First-principles data

Rh, point defect Nᵢ×, 27 atoms per supercell, pure elements as reference / GGA-PBEsol / E_form: 1.63 eV
tungsten boride WB₄ in Immm, #71, point defect V_W×, +1.5% biaxial (001) strain, 40-atom supercell, W-rich conditions / PET-MAD-S 1.6 (machine-learned potential) / E_form: 4.67 eV
In₆P₃As₂Sb in P1, #1, point defect Inᵢ×, 24 atoms per supercell, pure elements as reference / GGA-PBEsol (remark: doubtful) / E_form: 2.33 eV
Ge₃Si₅ in P3m1, #156, point defect V_Ge× (site 1 of 3), supercell size: 32 atoms, chemical potential limit: Ge-rich / revTPSS (remark: doubtful: it includes the strain energy of another functional's geometry) / E_form: 3.08 eV
Si₂GeN₄ in Imma, #74, point defect V_Si× (6-fold site), 28 atoms per supercell, pure elements as reference / PBE+D3(BJ) (remark: doubtful: it includes the strain energy of another functional's geometry) / E_form: 8.79 eV
scandium aluminum oxide ScAl₃O₆ in Cm, #8, point defect V_O× (next to 2 Al and 1 Sc), 30 atoms per supercell, pure elements as reference / GGA-PBEsol (remark: doubtful: it includes the strain energy of another functional's geometry) / E_form: 6.34 eV
Nb₅C₂N₃ in Cm, #8, point defect V_Nb× (site 5 of 5), 30 atoms per supercell, pure elements as reference / r²SCAN / E_form: 3.92 eV
ZrSiS in P4/nmm, #129, point defect V_S×, 24 atoms per supercell, pure elements as reference / GGA-PBE (remark: doubtful: it includes the strain energy of another functional's geometry) / E_form: 3.52 eV